Simulation summary

Within r²SCAN+rVV10, antimony on the gold site in hexagonal Au2Nb (P6/mmm) (1 in 18) (remark: doubtful: it includes the strain energy of another functional's geometry) is found to have a substitution energy of 1.6 eV.
A neutral tellurium-site vacancy (site 5 of 5) in a sheet of Sb4STe5 (20-atom cell, from the pure elements) was studied in hybrid DFT (HSE06) (remark: doubtful: it includes the strain energy of another functional's geometry), where its formation energy E_f equals 1.4 eV.
Within DFT (r2SCAN), AlCr2B2 MAB phase is found to have an electronic density of states near the Fermi level (within about 0.4 eV) of 0.576 states/eV per atom.
Within r²SCAN+rVV10, rhombohedral PbAt2 (R-3m) is found to have a hole effective mass (harmonic mean over directions) of 0.576 mₑ.
Within DFT (PBEsol), Fe substituting for Ni in IrRhNi2Al4 (P4/mmm) (1 in 8) is found to have an electronic density of states near the Fermi level (within about 0.4 eV) of 0.401 states/eV per atom, an electron spin polarization in an energy window around E_F of 1.31 %, a total spin magnetic moment of the cell of 0.591 Bohr magnetons and a highest spin moment of any atom of 0.521 Bohr magnetons.
Within HISS, a neutral carbon interstitial defect in tetragonal In5MgSe8 (I-4m2) (28-atom cell) is found to have an electronic density of states near the Fermi level (within about 0.4 eV) of 0.065 states/eV per atom.
a tetragonal Mg2Ba3(101) slab (P4/mmm) (12.6 Å film) was studied in PET-OMAD-S (machine-learned potential), where its γ_surf equals 0.4 J m-2.
Within vdW-DF2, a neutral platinum-on-phosphorus antisite in monoclinic PtBaP2 (P2/m) (32-atom cell, from the pure elements) (remark: doubtful: it includes the strain energy of another functional's geometry) is found to have a formation energy E_f of 1.2 eV.